{"compound": "GeSi₃", "space_group": "Pmm2", "system": "Si_Ge[0], under +1% of biaxial strain in the (100) plane ({110} on the underlying cubic axes), 32-atom cell", "method": "PBE0@PBE", "calculated widest gap near the Fermi level [eV]": 1.472, "calculated gap between filled and empty levels [eV]": 1.472}